PdRuTi$_4$ (space group P4/mmm, no. 123) was studied in r2SCAN+SOC, where its formation energy equals -0.52 eV per atom.
Cu$_8$Ni (space group I4/mmm, no. 139) was studied in r²SCAN, where its formation energy equals 0.01 eV per atom.
GeMn$_3$ (space group Fm$\bar{3}$m, no. 225) was studied in vdW-DF-cx (remark: doubtful: it includes the strain energy of another functional's geometry), where its formation energy equals 0.20 eV per atom.
Within MS-B86bl, BaGeSrZn (space group Amm2, no. 38) is found to have a formation energy of -0.38 eV per atom.
Within PBEsol, Hf$_2$N$_2$O (space group I4/mmm, no. 139) is found to have a formation energy of -2.33 eV per atom.
Within mBEEF, MgPZn (space group C2/m, no. 12) is found to have a formation energy of -0.37 eV per atom.
Cs$_2$KLa$_3$SeTe$_5$ (space group P1, no. 1) was studied in PET-MAD-S 1.6 (machine-learned potential), where its formation energy equals -1.85 eV per atom.
Within r²SCAN, IrTa$_2$W (space group Fm$\bar{3}$m, no. 225) is found to have a formation energy of -0.35 eV per atom.
Within SevenNet-l3i5 (machine-learned potential), B$_2$O$_5$PbSZr (space group P1, no. 1) is found to have a formation energy of -2.19 eV per atom.
Ca$_2$LiOSb (space group P4/mmm, no. 123) was studied in r2SCAN+D3(BJ), where its formation energy equals -1.96 eV per atom.
Within HSE06, TiW$_3$ (space group Immm, no. 71) is found to have a formation energy of -0.03 eV per atom.
Within PET-OMAD-S (machine-learned potential), TaW2MoP4 (space group P3m1) is found to have a formation energy of -0.68 eV per atom.